Simulation summary

The complex formed by silicon-site tin and silicon-site tin in low quartz (O2Si) (charge -1, spin 1/2, about C1 symmetry, nucleus: O with 1 Si at 1.59 Å and 1 Sn at 1.95 Å, 3.04 Å from the atom with the most spin) was studied in HSE06 (remark: a lower, rearranged state exists), where its ¹⁷O principal hyperfine coupling constant (smallest in magnitude) equals -17.4 MHz, its principal component of A(¹⁷O) with the second-largest magnitude equals -17.6 MHz, its largest-magnitude principal value of the ¹⁷O hyperfine tensor equals -23.3 MHz and its core-polarisation term of the isotropic ¹⁷O HFCC equals 0.85 MHz. Within r²SCAN, S at the Σ3 (112)[1-10] symmetric tilt grain boundary in bcc W (one solute atom per 0.74 nm²) (remark: only its sign was checked against measurements) is found to have a Rice-Wang change in cleavage work per impurity atom (negative when embrittling), impurity left in place on cleavage of -3.77 eV and a change in the Griffith work of interfacial separation due to the solute (solute left at the site where cleavage finds it) of -0.82 J/m^2. N on C's site next to Si on C's site in 4H-SiC (P63mc) (4H polytype, charge 0, spin 1/2, on the hexagonal site of C and the quasi-cubic site of C, about Cs symmetry, nucleus: C with 4 Si at 1.88 to 1.89 Å, 5.26 Å from the atom with the most spin) was studied in DD-PBE0 on HSE06 geometries (remark: this charge is never the stable one), where its carbon-13 contact hyperfine coupling equals 19.2 MHz, its anisotropic ¹³C HFC A_aniso (A∥ = A_iso + 2A_aniso) equals 0.15 MHz and its N↑ − N↓ in the atom's Voronoi cell equals 0.004 electrons. NH2 on GaAs(100)-(2×2) whose outermost layer consists of As-S pairs (coverage 0.78 per nm², intact) was studied in HSE06-D3//r2SCAN+rVV10 (remark: not checked against measurements; a bond of the surface opens), where its E_ad (negative values indicate attraction to the surface) equals -1.80 eV. Within r2SCAN-D4/SMD//B3LYP-D4, oxidation in aqueous solution of the Si-Si bond in SiH(OH)-Si on an edge of a ten-silicon-atom cage capped with H, mimicking a (100) face, by H2O2 together with F⁻ ions (3 further explicit waters, etchant at 1 mol/L, its parts already together, multistep oxidation) (remark: this method missed its lab check) is found to have a G_rel of the reactant complex (RC) at 25 °C, with the infinitely separated reactants set to zero of 2.7 kJ mol⁻¹, a first transition-state Gibbs energy referenced to infinitely separated reactants (silicon–oxygen bond formation and 2 hydrogen transfers, 25 °C) of 50.2 kJ mol⁻¹, a Gibbs free energy of the intermediate (adduct) relative to the separated reactants at 25 °C of 38.2 kJ mol⁻¹, a relative Gibbs energy of TS2 at 25 °C (forming Si–O, breaking Si–Si and O–O, 2 H transfers, separated reactants = 0) of 22.0 kJ mol⁻¹ and a ΔG of the product complex vs. separated reactants (25 °C) of -482.9 kJ mol⁻¹. Aluminum-site copper in Al2Au (Fm-3m) was studied in r²SCAN, where its q_Bader(Cu) equals 0.12 e, its local magnetic moment on Cu equals 0 μ_B, its relaxation volume equals -1.6 Å^3, its closest Cu-Au contact equals 2.65 Å and its closest Cu-Al contact equals 2.95 Å. an O vacancy with added N near the interface of amorphous HfO2 on amorphous In3GaZn2O8 (0.5 Å into the amorphous In3GaZn2O8 from interface 1) was studied in TASK (remark: one site in one model; the glass itself may hold the carrier; the passivant doesn't stay bonded at the defect; includes a wider rearrangement of the stack; the same calculation in HSE06 missed its lab check), where its thermodynamic charge-state transition energy (+5/0) measured from the valence band top of amorphous In3GaZn2O8 equals 0.70 eV. Within r2SCAN + T-matrix and Boltzmann transport, interstitial O in AlSb (F-43m) (neutral, 1e20 defects/cm³) (remark: this method missed its lab check; rough, as an atom is too loosely held to be harmonic) is found to have a lattice contribution to thermal conductivity at 300 K including boundary scattering with L_b = 20 nm of 4.67 W/mK, a lattice contribution to thermal conductivity at 300 K including boundary scattering with L_b = 100 nm of 9.92 W/mK and a lattice contribution to thermal conductivity at 300 K including boundary scattering with L_b = 1000 nm of 17.4 W/mK. Within TASK on r2SCAN geometries, Sn-substituted InGaZnO4 (R3m, 25% of the Zn sublattice, 3.1×10²¹ cm⁻³) (crystal with Ga and Zn in separate layers, periodic array of neutral dopants, at the undoped r2SCAN lattice, site symmetry m, no spin-orbit coupling) (remark: not checked against measurements; the host is distorted throughout the cell; another form is close in energy, and other methods may prefer it) is found to have a computed first moment of the Sn s gap-state energy referenced to the VBM of 2.64 eV, a computed Sn-s impurity band bottom relative to E_V of 2.16 eV, a computed top of the in-gap Sn s band above the valence band maximum of 2.88 eV, a Sn s defect-level occupancy in the gap of 100 % and a tin share of the tin s level in the band gap of 31 %. A Ga atom (bonded to 4 O; 3.49 Å from the defect) at interstitial H (charge -1; as H on metal; nearest metals Ga at 1.6 Å, Ga at 2.0 Å, Ga at 2.5 Å, Ga at 3.1 Å and Zn at 3.4 Å) in amorphous Ga-Zn oxide (Ga:Zn = 2:1) was studied in HSE06 on r2SCAN geometries (remark: such values missed their lab check; a learned potential made the glass; usually not the lowest form at this charge; the sign means little, as η is near 1), where its nuclear quadrupole coupling constant C_Q of ⁷¹Ga equals 16.4 MHz. A Mo atom (in ClMoO2; bonded to 2 O and Cl, and to 2 O of the surface) of the adsorbed product of the step O-H* + MoO2Cl2 → O-MoO2Cl* + HCl on (001)-oriented anatase TiO2 after surface hydroxylation (4.7 × 10¹⁴ terminal OH groups/cm²) (coverage 0.78 per nm²) was studied in r2SCAN ΔSCF on r2SCAN+rVV10 geometries (remark: not checked against measurements; the real surface's full reconstruction is left out; the product may have lower forms; less sure for a transition metal in a compound), where its initial-state contribution to the Mo 3d5/2 core-level shift relative to Mo bonded to 2 O and 2 Cl in gas-phase MoO2Cl2 equals 0.44 eV. Within CCSD(T)//ωB97X-D3(BJ), the capture of a free electron by vapor-phase SnCl3(NSi2H6) with dissociation to SnCl3⁻ + NSi2H6 (remark: not checked against measurements) is found to have a thermochemical threshold at 0 K of -0.63 eV. Cerium-site beryllium in fluorite CeO2 was studied in HSE06, where its nearest-neighbour distance d_NN of Be (neighbour: O), charge +4 equals 1.56 Å, its Be displacement from the ideal lattice site, charge state +4 equals 1.07 Å, its nearest-neighbour distance d_NN of Be (neighbour: O), charge +3 equals 1.60 Å, its Be displacement from the ideal lattice site, charge state +3 equals 1.03 Å, its nearest-neighbour distance d_NN of Be (neighbour: O), charge +2 equals 1.63 Å and its Be displacement from the ideal lattice site, charge state +2 equals 0.97 Å. the reaction of Si(NH2)F2-NHSiH3 (Si3N4 cluster model) with two HF in water to break the Si–N bond (3 further explicit waters, etchant at 1 mol/L, its parts already together, associative path) was studied in ωB97M-V/SMD//B3LYP-D4 (remark: this method missed its lab check; no saddle was found, so a constrained structure stands in for it), where its electronic energy of the fourth saddle point (Si–N dissociation step) relative to the separated-reactant asymptote equals -138.5 kJ mol⁻¹. Hf(NH2)I4* → Hf(NH2)I3* + I* on Hf/N-terminated HfN(100) was studied in optB88-vdW//rev-vdW-DF2 (remark: the same calculation in rev-vdW-DF2 missed its lab check), where its reaction barrier measured from the adsorbed reactant equals 0.23 eV. the reaction Ir(C2H4)2(Cp)* → Ir(C2H4)2* + (Cp)* on Ir(211) was studied in RPBE//rev-vdW-DF2 (remark: an adsorbate's ring lies on the surface, and has nearly left its metal; the saddle has no imaginary mode on a rigid slab; it probably has a faster way to split), where its reaction barrier measured from the adsorbed reactant equals 0.02 eV. A Si atom (bonded to 4 F, and to O of the surface) of intact adsorbed SiF4 on aminated (001)-oriented monoclinic HfO2 with surface densities of 3.8 nm⁻² for bridging NH2 and 3.8 nm⁻² for bridging OH (coverage 0.95 per nm²) was studied in HSE06 ΔSCF on r2SCAN+rVV10 geometries (remark: not checked against measurements; the surface is metastable, as it has a lower form), where its Si 2p3/2 CLS relative to Si coordinated to 4 F in an isolated SiF4 molecule equals -3.78 eV. Zn on Hf's site near the interface of amorphous HfO2 on amorphous InGa3Zn2O8 (0.1 Å into the amorphous InGa3Zn2O8 from interface 1, at a site bonded to 6 O) was studied in HSE06 (remark: one site in one model; includes a wider rearrangement of the stack; involves a charge at which the stack's own anions bond to each other; not converged with the cell's size; this method missed its lab check), where its effective electron correlation energy, U_eff, of the defect in charge state +1 equals 1.47 eV and its effective electron correlation energy, U_eff, of the defect in charge state 0 equals 0.02 eV. Within PBEsol on r2SCAN geometries, one impact of a neutral 25 eV Ar atom on bare Ge(100), with buckled dimers (p(2×2)) (incident along the normal, aimed at a point 0.1 Å from the middle of the widest gap between the top atoms, on a line that passes 1.88 Å from Ge 1.6 Å below the top and 0.26 Å from Ge 3.0 Å below the top, slab at 0 K, at the moment of the greatest force on the projectile) (remark: not checked against measurements; one trajectory, not a mean) is found to have an E_pot − E_pot(slab at rest, projectile at ∞) of 16.02 eV. the C_Si substitutional defect near the SiO2-on-4H-SiC polar-face interfaces (model 3) (3.8 Å into the 4H-SiC from interface 2, the C face, (000-1), of 4H-SiC against SiO2, at a site bonded to 4 C) was studied in r²SCAN (remark: one site in one model; the same calculation in HSE06 missed its lab check), where its effective electron correlation energy, U_eff, of the defect in charge state 0 equals 3.84 eV. 3C-SiC (F-43m) with Ti on 6.25% of the C sites (3.0×10²¹ cm⁻³) (periodic array of neutral dopants, at the undoped r2SCAN lattice, site symmetry 3m, no spin-orbit coupling) was studied in r²SCAN (remark: not checked against measurements; the conduction band edge is ill-defined), where its dopant-induced shift of the lowest CBM sublevel equals -2.910 eV, its fraction of conduction-band-edge spectral weight in the lowest of the split levels equals 7 %, its energy of the second-lowest split conduction-band-edge level in the doped crystal relative to the undoped edge equals -0.648 eV, its spectral weight of the second-lowest sublevel of the split CBM equals 35 %, its ΔE on doping (3rd-lowest sublevel of the split CB edge) equals 0.438 eV and its share of spectral weight in the third-lowest sublevel of the split CBM equals 42 %. A Ga atom (bonded to 4 O; 2.97 Å from the defect) at interstitial H (charge +1; as a hydroxyl; nearest metals In at 2.7 Å, In at 2.7 Å, In at 2.8 Å, Ga at 3.0 Å and Ga at 3.4 Å) in amorphous In-Ga-O with In:Ga = 1:1 was studied in r²SCAN (remark: not checked against measurements; a learned potential made the glass; without the cell's charged background, about 0.2 eV higher per unit of positive charge; with the core hole its sign may differ), where its initial-state ΔBE(Ga 1s) vs. the Ga mean in the defect-free film equals -0.02 eV and its initial-state ΔBE(Ga 1s) vs. the same atom without the defect equals 0.26 eV. An ordered monolayer of the alcohol C10H5F17O (R-OH → RO* + ½ H2, R = 1H,1H,2H,2H-perfluorodecyl) on clean Pt(111) single-crystal surface was studied in r2SCAN+rVV10 on rev-vdW-DF2 geometries (remark: this kind of calculation missed its lab check), where its packing density with the lowest energy per molecule among 2.5, 3 and 3.75 equals 3.75 molecules/nm². Within DD-PBE0 on r2SCAN geometries, an added Co atom in a-La2Hf2O7 (mean over cells' lowest sites) (remark: not checked against measurements; a learned potential made the glass) is found to have a triple donor level (3+/2+) above E_v of 1.75 eV, a double donor level (2+/1+) above E_v of 3.82 eV and a donor level (1+/0) above E_v of 4.41 eV.